Computed values

- monoclinic HfO2 [P21/c], Y on Hf's site next to interstitial Li, charge -1, spin 1/2, about C1 symmetry, nucleus: Hf with 7 O at 2.06 to 2.27 Å and 1 Li at 2.44 Å, with the most spin: PBEsol on HSE06 geometries (remark: this charge is never the stable one) N↑ − N↓ in the atom's Voronoi cell 0.229 electrons
- 4H-silicon carbide, C_Si-C_Si pair, 4H polytype, charge +1, spin 1/2, on the quasi-cubic site of Si and the quasi-cubic site of Si, about C1 symmetry, nucleus: C with 3 C at 1.52 to 1.53 Å, part of the defect, 2.73 Å from the atom with the most spin: r2SCAN on HSE06 geometries N↑ − N↓ in the atom's Voronoi cell -0.017 electrons